Computed values

According to DFT (r2SCAN), a neutral arsenic-on-antimony antisite defect in rhombohedral Al$_{3}$InAs$_{3}$Sb (R3m) (vs. pure elements, 32 atoms/cell) has a formation energy E$_{f}$ of -0.82 eV.

At the SevenNet-0 (machine-learned potential) level, the neutral lithium vacancy in cubic Nb$_{4}$SrLi$_{3}$O$_{12}$ (Im-3) (vs. pure elements, 40 atoms/cell) shows a formation energy E$_{f}$ of 1.83 eV.

According to DFT-PBEsol, the neutral tellurium vacancy (next to 3 Bi and 3 Sb) in a sheet of BiSbTe$_{3}$ (vs. pure elements, 20 atoms/cell) has a formation energy E$_{f}$ of 1.78 eV.

According to DFT (LDA), the neutral antimony vacancy in hexagonal PtLaSb (P6$_{3}$mc) (vs. pure elements, 24 atoms/cell) (remark: doubtful: it includes the strain energy of another functional's geometry) has a formation energy E$_{f}$ of 3.62 eV.

At the hybrid DFT (HSE06) level, a neutral arsenic-on-antimony antisite defect in rhombohedral YLaAsSb (R3m) (vs. pure elements, 28 atoms/cell) (remark: doubtful: it includes the strain energy of another functional's geometry) shows a formation energy E$_{f}$ of -0.56 eV.

At the vdW-DF2 level, a neutral Se vacancy in BaCu2GeS3Se (P1) (32-atom cell, from the pure elements) (remark: doubtful: it includes the strain energy of another functional's geometry) shows a formation energy E$_{f}$ of 0.60 eV.

According to DFT-PBEsol, a neutral P-on-Ca antisite in CaRh4P3 (P4/mmm) (32-atom cell, from the pure elements) has a formation energy E$_{f}$ of 3.78 eV.

At the DFT-PBEsol level, a neutral Fe-on-Pt antisite (next to 6 Fe and 6 Ni) in Fe4Pt3Ni5 (Amm2) (24-atom cell, from the pure elements) (remark: doubtful: it relaxed to a cell whose proportions differ from the given one's by over 8%) shows a formation energy E$_{f}$ of 0.70 eV.

At the DFT (r2SCAN) level, a neutral zinc-on-titanium antisite defect (site 2 of 2) in hexagonal InZnTi$_{4}$O$_{2}$ (P-6m2) (vs. pure elements, 32 atoms/cell) shows a formation energy E$_{f}$ of 0.99 eV.

According to PET-OMat-S (machine-learned potential), the neutral rubidium vacancy in monoclinic ZnNaRbS$_{2}$ (C2/c) (vs. pure elements, 30 atoms/cell) has a formation energy E$_{f}$ of 2.25 eV.

According to DFT (r2SCAN), a neutral oxygen self-interstitial in trigonal V$_{2}$ZnO$_{4}$ (P3m1) (vs. pure elements, 42 atoms/cell) has a formation energy E$_{f}$ of -0.05 eV.

According to DFT (r2SCAN), the neutral ruthenium vacancy in cubic PdRuV$_{6}$ (Pm-3) (vs. pure elements, 32 atoms/cell) has a formation energy E$_{f}$ of 4.64 eV.

At the AM05 level, the neutral aluminum vacancy (site 2 of 2) in tetragonal Al$_{2}$BeTe$_{4}$ (I-4) (vs. pure elements, 35 atoms/cell) (remark: doubtful: it includes the strain energy of another functional's geometry) shows a formation energy E$_{f}$ of 2.29 eV.

According to DFT-PBEsol, the neutral zirconium vacancy (11-fold site) in trigonal VZr$_{6}$Sb$_{2}$ (P31m) (vs. pure elements, 27 atoms/cell) has a formation energy E$_{f}$ of 3.05 eV.

At the DFT (LDA) level, a neutral sodium-on-tantalum antisite defect (site 2 of 2) in trigonal Ta$_{3}$Sr$_{2}$NaO$_{9}$ (P-3m1) (vs. pure elements, 30 atoms/cell) (remark: doubtful: it includes the strain energy of another functional's geometry) shows a formation energy E$_{f}$ of 1.42 eV.

At the WC level, a neutral gold-on-indium antisite defect in cubic InCu$_{4}$Au (F-43m) (vs. pure elements, 24 atoms/cell) (remark: doubtful: it includes the strain energy of another functional's geometry) shows a formation energy E$_{f}$ of 0.31 eV.

At the DFT-PBEsol level, a neutral copper-on-calcium antisite defect in tetragonal CuCa$_{2}$N$_{2}$ (I4/mmm) (vs. pure elements, 25 atoms/cell) shows a formation energy E$_{f}$ of 3.91 eV.

At the hybrid DFT (HSE06) level, a neutral copper-on-indium antisite defect (next to 12 Cu and 4 In) in triclinic In$_{3}$Cu$_{8}$Hf (P1) (vs. pure elements, 36 atoms/cell) (remark: doubtful: it includes the strain energy of another functional's geometry) shows a formation energy E$_{f}$ of -0.03 eV.

At the OFR2 level, a neutral palladium self-interstitial in monoclinic Cu$_{4}$Pd$_{8}$La (C2/m) (vs. pure elements, 26 atoms/cell) (remark: doubtful: it includes the strain energy of another functional's geometry) shows a formation energy E$_{f}$ of 1.80 eV.

At the PET-OMat-S+D3(BJ) (machine-learned potential) level, the neutral titanium vacancy in triclinic TiCuO$_{3}$ (P-1) (vs. pure elements, 30 atoms/cell) shows a formation energy E$_{f}$ of 10.77 eV.

According to hybrid DFT (HSE06), a neutral O vacancy (site 1 of 4) in MgZn3Si2O8 (C2) (28-atom cell, from the pure elements) (remark: doubtful: it includes the strain energy of another functional's geometry) has a formation energy E$_{f}$ of 5.68 eV.

At the SCAN level, a neutral magnesium-on-gallium antisite defect in orthorhombic GaYMgS$_{4}$ (Imma) (vs. pure elements, 28 atoms/cell) (remark: doubtful: it includes the strain energy of another functional's geometry) shows a formation energy E$_{f}$ of -0.45 eV.

At the MACE-MPA-0 (machine-learned potential) level, a neutral Ge-on-Si antisite in Ta4C2SiGe (P-6m2) (32-atom cell, from the pure elements) shows a formation energy E$_{f}$ of 0.11 eV.

At the hybrid DFT (HSE06) level, the neutral gold vacancy in hexagonal Bi$_{3}$Au$_{3}$Ba (P6$_{3}$/m) (vs. pure elements, 28 atoms/cell) (remark: doubtful: it includes the strain energy of another functional's geometry) shows a formation energy E$_{f}$ of 0.72 eV.

At the r2SCAN+D3(BJ) level, a neutral carbon-on-nitrogen antisite defect in orthorhombic C$_{3}$N (Cmmm) (32-atom supercell, C-rich conditions) (remark: doubtful) shows a formation energy E$_{f}$ of 3.23 eV.

According to DFT (r2SCAN), a neutral calcium-on-magnesium antisite defect in tetragonal La$_{2}$MgCa (P4mm) (vs. pure elements, 32 atoms/cell) has a formation energy E$_{f}$ of 0.41 eV.

At the DFT (r2SCAN) level, a neutral N vacancy (site 3 of 4) in V3Mo5N8 (P2/m) (32-atom cell, from the pure elements) shows a formation energy E$_{f}$ of 2.74 eV.

At the AM05 level, a neutral niobium-on-platinum antisite defect in tetragonal CuPt$_{2}$Mo$_{4}$Nb (P-4m2) (vs. pure elements, 32 atoms/cell) (remark: doubtful: it includes the strain energy of another functional's geometry) shows a formation energy E$_{f}$ of 1.01 eV.

At the hybrid DFT (HSE06) level, the neutral germanium vacancy (8-fold site) in tetragonal Zn$_{4}$CaGe$_{3}$ (P4/mmm) (vs. pure elements, 32 atoms/cell) (remark: doubtful: it includes the strain energy of another functional's geometry) shows a formation energy E$_{f}$ of 0.29 eV.

At the DFT (r2SCAN) level, a neutral copper interstitial in trigonal Pt$_{2}$Sn$_{2}$HfS$_{10}$ (P3m1) (vs. pure elements, 45 atoms/cell) (remark: doubtful: it includes the strain energy of another functional's geometry) shows a formation energy E$_{f}$ of 0.56 eV.

At the SevenNet-0 (machine-learned potential) level, a neutral lithium interstitial in tetragonal AuK$_{5}$I$_{4}$ (I4/mmm) (vs. pure elements, 30 atoms/cell) shows a formation energy E$_{f}$ of -0.46 eV.

At the hybrid DFT (HSE06) level, the neutral yttrium vacancy in hexagonal In$_{2}$Rh$_{3}$Y$_{3}$ (P6$_{3}$/mcm) (vs. pure elements, 32 atoms/cell) (remark: doubtful: it includes the strain energy of another functional's geometry) shows a formation energy E$_{f}$ of 3.46 eV.